Simulation summary

AlB4N5 (space group Imm2), +1% biaxial strain in the (001) plane | PET-OMat-S+D3(BJ) (machine-learned potential) | V/N: 7 Å^3/atom
CsKPdH<sub>2</sub> (space group I4mm, #107) | MGGAC | calculated lowest direct bandgap: 1.546 eV
Hf2ZrSnSe8 (space group P3m1), +1.2% shear strain between [11-20] and [0001] | r2SCAN+D3(BJ) | ΔE vs. the undeformed cell: 0.114 meV/atom | τ: 0.118 GPa
Sn3Ge2Si3 (space group P3m1) | GGA-PBEsol | enthalpy of formation: 0.2 eV/atom
In<sub>2</sub>GaN<sub>3</sub> (space group P-3m1, #164), (0001) biaxial strain, ε = -2% | GGA-PBEsol | strain perpendicular to the (0001) plane: 1.018 %
Cd<sub>3</sub>Sc<sub>3</sub>P<sub>3</sub>SeS<sub>2</sub> (space group Cm, #8) | HSE | V/N: 26 Å^3/atom
YAuAgMg (space group F-43m, #216) | GGA-PBEsol (remark: doubtful: two programs disagree under PBEsol) | room-temperature resistivity: 21 μΩ-cm
stannite-type Cu2HgSnTe4 | PET-MAD-S 1.6 (machine-learned potential) (remark: without LO-TO splitting) | highest optical phonon frequency at Γ: 182 1/cm
MgScPtCu (space group F-43m) | GGA-PBEsol | electronic density of states near the Fermi level (within about 0.2 eV): 0.571 states/eV per atom | mean Fermi velocity ⟨v<sub>F</sub>⟩: 6.133 10⁵ m/s | Drude plasma energy ħω_p averaged over directions: 6.078 eV | bulk resistivity × MFP, directional mean: 8.902 10⁻¹⁶ Ω m²
Sr2ZnO3 (space group Pnma) | GGA-PBEsol | enthalpy of formation: -2.4 eV/atom
D019 La<sub>3</sub>Al | SCAN | electronic density of states near the Fermi level (within about 0.2 eV): 1.049 states/eV per atom
Pd2AgZn (space group Fm-3m) | r²SCAN | enthalpy of formation: -0.3 eV/atom